Computed values

compound, space group, system, functional, remark, result
InBAl4P2Sb4, Pmm2, 1 + 1 superlattice, mTASK, doubtful: the gap is so narrow that the bands may be inverted, hole effective mass (harmonic mean over directions) 0.302 m0
indium niobate, "Cmcm, orthorhombic", -, r²SCAN, -, hole effective mass (harmonic mean over directions) 1.381 m0
SnMgSeTe, "P6₃mc, hexagonal", -, HSE06, -, hole effective mass (harmonic mean over directions) 0.447 m0
Ti₂Ru₃BiSb, "R3m, rhombohedral", 2 + 2 superlattice, PBEsol, doubtful: the gap is so narrow that the bands may be inverted, hole effective mass (harmonic mean over directions) 0.591 m0
CaMgGeSiN₄, "P1, triclinic", 2 + 2 superlattice, PBEsol, -, hole effective mass (harmonic mean over directions) 1.418 m0
Ag2Au2SnGeO4, P-1, 2 + 2 superlattice, r²SCAN, doubtful, hole effective mass (harmonic mean over directions) 0.493 m0
ScInN2, Cmmm, 1 + 1 superlattice, PBEsol, doubtful, hole effective mass (harmonic mean over directions) 1.747 m0
Zn₄TeSSe₂, "I4̄, tetragonal", 1 + 1 superlattice, r²SCAN, -, hole effective mass (harmonic mean over directions) 0.292 m0
In2SeS, Pmn21, 2 + 2 superlattice, PBEsol, doubtful: it relaxed to a cell whose proportions differ from the given one's by over 8%, hole effective mass (harmonic mean over directions) 0.280 m0; median ħω of optical transitions 3.303 eV
Ca₂Mg₄Se₃S₃, "P2/c, monoclinic", 2 + 2 superlattice, r²SCAN, -, hole effective mass (harmonic mean over directions) 0.518 m0
Na₂Sr₂ZnHgBi₂, "P4̄m2, tetragonal", 3 + 3 superlattice, HSE06, -, hole effective mass (harmonic mean over directions) 0.221 m0
Cs₂CaMgSb₂, "P4̄m2, tetragonal", -, HSE06, -, hole effective mass (harmonic mean over directions) 0.778 m0
TiSnS4, I-4, 1 + 1 superlattice, WC, -, hole effective mass (harmonic mean over directions) 0.892 m0
ferroelectric lithium tantalate, "R3c, rhombohedral", -, SCAN, -, hole effective mass (harmonic mean over directions) 1.810 m0
CsRbMgCdSb2, Pm, 2 + 2 superlattice, PBEsol, doubtful: the gap is so narrow that the bands may be inverted, hole effective mass (harmonic mean over directions) 0.394 m0
MgYCuAs₂, "P3m1, trigonal", -, r²SCAN, -, hole effective mass (harmonic mean over directions) 0.240 m0; polycrystalline shear modulus in the Voigt-Reuss-Hill approximation 44.55 GPa; aggregate Young's modulus Y (VRH) 110.5 GPa; C11 152.9 GPa; C12 43.43 GPa; C13 41.55 GPa
Rb2AgAuC4, Pmmm, 1 + 1 superlattice, PBEsol, doubtful, hole effective mass (harmonic mean over directions) 0.679 m0
Rb2Pt3Se4, Fmmm, -, r²SCAN, -, hole effective mass (harmonic mean over directions) 0.753 m0
Pt₂Ge₂TeSe, "P2₁, monoclinic", 2 + 2 superlattice, r²SCAN, doubtful: the gap is so narrow that the bands may be inverted, hole effective mass (harmonic mean over directions) 0.216 m0
BaSrMg2P2H2, P3m1, 1 + 1 superlattice, WC, -, hole effective mass (harmonic mean over directions) 0.547 m0
La₄Se₃S₃, "Pm, monoclinic", 1 + 1 superlattice, LDA, -, hole effective mass (harmonic mean over directions) 0.757 m0
Rh₂PtTi₂Al₂, "R3m, rhombohedral", 1 + 1 superlattice, PBEsol, -, hole effective mass (harmonic mean over directions) 1.013 m0; polycrystalline shear modulus in the Voigt-Reuss-Hill approximation 91.53 GPa; aggregate Young's modulus Y (VRH) 235.0 GPa; frequency of the highest optical mode at Γ in the computed cell 339.0 cm-1; Poisson's ratio (Hill) 0.284; v_L (polycrystal) 5.961 km s⁻¹
AgAuSnO₂, "C2/c, monoclinic", -, WC, doubtful, hole effective mass (harmonic mean over directions) 0.467 m0
ScSbIn₂O₆, "R3, rhombohedral", 1 + 1 superlattice, r²SCAN, -, hole effective mass (harmonic mean over directions) 2.672 m0
CsPbAs, "R3m, rhombohedral", -, PBEsol, -, hole effective mass (harmonic mean over directions) 0.359 m0
Ga₄PN₂Sb, "I4̄, tetragonal", -, r²SCAN, doubtful, hole effective mass (harmonic mean over directions) 0.407 m0
SrCaAg₂P₂, "P3̄m1, trigonal", -, r²SCAN, -, hole effective mass (harmonic mean over directions) 0.106 m0; polycrystalline shear modulus in the Voigt-Reuss-Hill approximation 39.06 GPa; aggregate Young's modulus Y (VRH) 97.62 GPa; C11 149.4 GPa; C12 57.47 GPa; C13 30.17 GPa
CuHg₂GaS₄, "I4̄2m, tetragonal", -, r²SCAN, doubtful: the gap is so narrow that the bands may be inverted, hole effective mass (harmonic mean over directions) 1.817 m0
cubic KTO, -, -, HSE06, doubtful, hole effective mass (harmonic mean over directions) 1.397 m0
Cs2BiSbTe4, Pm, 2 + 2 superlattice, PBEsol+D3(BJ), -, hole effective mass (harmonic mean over directions) 1.277 m0
NiPtO₄, "P3̄m1, trigonal", 1 + 1 superlattice, LDA+U, doubtful: the gap is so narrow that the bands may be inverted, hole effective mass (harmonic mean over directions) 2.374 m0
HfFeZn₄, "F4̄3m, cubic", -, r²SCAN, -, hole effective mass (harmonic mean over directions) 0.377 m0; polycrystalline shear modulus in the Voigt-Reuss-Hill approximation 81.15 GPa; aggregate Young's modulus Y (VRH) 205.2 GPa; C11 260.1 GPa; C12 87.72 GPa; C44 77.95 GPa